Simulation summary

Within PBEsol, Pt4Hf2Mg2SbAs3 (C2, No. 5) (under biaxial strain of -1.6% in the (001) plane) is found to have a volume of 19.1 Å^3/atom.
MgZnPbMnO6 (R3) was studied in LDA (remark: doubtful: it includes the strain energy of another functional's geometry), where its formation energy per atom equals -1.84 eV atom⁻¹.
Within PBEsol, Mn5Pt4Au (P4/mmm) (spins alternating (100) planes) is found to have a DOS near EF (about ±0.4 eV) of 0.472 states/eV per atom, a largest on-site spin moment of 3.675 μ_B and an energy referenced to the solution from a ferromagnetic initial guess of -225.9 meV per Mn atom.
Ni2TiZrSi2 (P-4m2, No. 115) was studied in vdW-DF-cx (remark: doubtful: it includes the strain energy of another functional's geometry), where its formation energy per atom equals -0.79 eV atom⁻¹.
ReHfSnS6 (P3m1, No. 156) was studied in PBEsol+SOC, where its magnetic moment equals 0.09 Bohr magnetons per atom.
Within PBEsol, Sn3Co8Cu4Si (R-3m, No. 166) (at 2 gigapascals) is found to have a spin polarization ratio near the Fermi energy of -3.43 % and a largest on-site spin moment of 0.199 μ_B.
Within vdW-DF-C09, CaNa2Ge (Fm-3m, No. 225) is found to have an elastic stiffness c11 of 25.77 GPa, an elastic stiffness c12 of 27.62 GPa and an elastic stiffness c44 of 36.83 GPa.
FeCaSrBaO6 (F-43m, No. 216) was studied in r2SCAN, where its lattice parameter a equals 8.140 Å, its mass density equals 5.133 g/cc and its mean nearest-neighbour distance equals 2.084 Å.
Ir13Mn3 (Amm2, No. 38) was studied in r2SCAN (remark: not the ground state), where its DOS near EF (about ±0.4 eV) equals 0.873 states/eV per atom, its spin polarization ratio near the Fermi energy equals 13.98 %, its modulus of rigidity (Hill average) equals 183.7 GPa, its Hill-averaged Young's modulus equals 457.0 GPa, its largest on-site spin moment equals 3.600 μ_B and its Hill-averaged Poisson ratio equals 0.244.
Within r2SCAN, CoTaSi (F-43m, No. 216) is found to have a computed Eg (direct) of 1.877 eV.
Within PET-MAD-S 1.6+D3(BJ) (machine-learned potential), InGeTe3 (R-3, No. 148) is found to have a compression modulus of 27 GPa.
LaGaPBi (C222_1, No. 20) was studied in PET-MAD-S 1.6 (machine-learned potential), where its modulus of rigidity (Hill average) equals 32.22 GPa, its Hill-averaged Young's modulus equals 82.45 GPa, its Hill-averaged Poisson ratio equals 0.280, its aggregate compressional wave velocity VP equals 3.818 km s⁻¹, its speed of sound (shear waves, polycrystal) equals 2.112 km s⁻¹ and its Debye temperature ΘD from the average sound velocity equals 237.1 K.
HfPb2O4 (I4/mmm, No. 139) (at 12 gigapascals) was studied in WC, where its computed E_gap equals 1.67 eV.
Within PBEsol, Ti2ZnTe4 (C2/m, No. 12) is found to have a DOS near EF (about ±0.2 eV) of 0.781 states/eV per atom, a modulus of rigidity (Hill average) of 26.64 GPa, a Hill-averaged Young's modulus of 69.11 GPa, a Hill-averaged Poisson ratio of 0.297, an aggregate compressional wave velocity VP of 3.699 km s⁻¹ and a speed of sound (shear waves, polycrystal) of 1.988 km s⁻¹.
GaRu3Ge2 (P6/mmm, No. 191) (ordered, space group P6/mmm, 30% unlike pairs) was studied in PBEsol, where its formation energy per atom equals 0.02 eV atom⁻¹.
K3TeO3F3 (R3, No. 146) was studied in PBEsol, where its computed E_gap equals 2.68 eV.
ZnSb2O6 (C2/m) (at 20 GPa) was studied in r2SCAN (remark: doubtful), where its reciprocal of the direction-averaged inverse hole effective mass equals 1.176 m₀.
ZnGeSb2 (R3m, No. 160) was studied in M11-L, where its DOS near EF (about ±0.2 eV) equals 0.187 states/eV per atom and its mean magnitude of the group velocity on the Fermi surface equals 4.085 10⁵ m/s.
Al3GaZn2O8 (Cm, No. 8) was studied in r2SCAN, where its formation energy per atom equals -2.59 eV atom⁻¹.
Tl4SiGeS10 (P1, No. 1) was studied in PET-OMat-S (machine-learned potential), where its formation energy per atom equals -0.19 eV atom⁻¹.
SrCF (C2/m, No. 12) (under biaxial strain of -4.5% in the (001) plane) was studied in evGW0@r²SCAN, where its computed Eg (direct) equals 6.954 eV.
Cd2Zn2S2SeTe (Aem2, No. 39) was studied in PBEsol, where its reciprocal of the direction-averaged inverse hole effective mass equals 0.453 m₀, its median energy of optical transitions equals 4.896 eV and its energy difference ΔE with respect to the C2 ordered configuration equals 7.277 meV per atom.
Within PBEsol, WCa2SeO8 (P2/c, No. 13) (under uniaxial strain of +2.25% in the [100] direction) is found to have a volume of 12.7 Å^3/atom.
Al3PO7 (R3m, No. 160) was studied in PBEsol, where its compression modulus equals 179 GPa.